First-principles data

Calculations on BaHfAs₂ (space group P6₃/mmc) with r²SCAN+D3(BJ)+SOC yield a density of electronic states g(E) within roughly 0.4 eV on either side of the Fermi level of 0.139 states/eV per atom.
With HSE06, we obtain for Zn substituting for Pt in Pt2Cu3 (space group C2/m) (1 in 12) a density of electronic states g(E) within roughly 0.4 eV on either side of the Fermi level of 0.313 states/eV per atom.
Calculations on Sb_Ta in L12 TaCo₃ (space group Pm3̄m) (12.5% Sb doping) with PBEsol yield a density of electronic states g(E) within roughly 0.4 eV on either side of the Fermi level of 1.128 states/eV per atom.
With r²SCAN, we obtain for neutral Vac_V in Zr₂Ti₂VN₅ (space group R3̄m) (40-atom simulation cell) a density of electronic states g(E) within roughly 0.4 eV on either side of the Fermi level of 0.422 states/eV per atom.
With mBEEF, we obtain for neutral Te_Nb in NbTe₅ (space group Cmcm) (36-atom simulation cell) a density of electronic states g(E) within roughly 0.4 eV on either side of the Fermi level of 0.387 states/eV per atom.
With HSE06, we obtain for Ni₁₅AgB₈ (space group Imm2) a density of electronic states g(E) within roughly 0.4 eV on either side of the Fermi level of 0.369 states/eV per atom.
With BEEF-vdW, we obtain for Mg2CdSc6In3 (space group C2/m) a density of electronic states g(E) within roughly 0.4 eV on either side of the Fermi level of 0.935 states/eV per atom.
Calculations on neutral Cu_Co (11-fold site) in Co₂PtCu₄Al₃ (space group P3m1) (30-atom simulation cell) with optB88-vdW yield a density of electronic states g(E) within roughly 0.4 eV on either side of the Fermi level of 0.699 states/eV per atom, a spin polarization ratio near the Fermi energy of -35.27 %, a cell spin magnetic moment of 4.154 μB and a largest on-site spin moment of 0.908 μB.
Calculations on a neutral Ag vacancy in Co2AgCu (space group I4/mmm) (36-atom cell) with r²SCAN+rVV10 yield a density of electronic states g(E) within roughly 0.4 eV on either side of the Fermi level of 0.598 states/eV per atom, a spin polarization ratio near the Fermi energy of -54.93 %, a cell spin magnetic moment of 33.94 μB and a largest on-site spin moment of 2.033 μB.
With HSE12, we obtain for Ca substituting for La (18-fold site) in La2CoPd3Ge4 (space group P4mm) (1 in 8) a density of electronic states g(E) within roughly 0.4 eV on either side of the Fermi level of 0.426 states/eV per atom.
With r²SCAN, we obtain for Co_Ru in skutterudite BaRu₄Sb₁₂ (1 of 8 replaced) a density of electronic states g(E) within roughly 0.4 eV on either side of the Fermi level of 0.532 states/eV per atom.
With AM05, we obtain for Ta substituting for W in WAl3 (space group Pmm2) (1 in 8) a density of electronic states g(E) within roughly 0.4 eV on either side of the Fermi level of 0.353 states/eV per atom.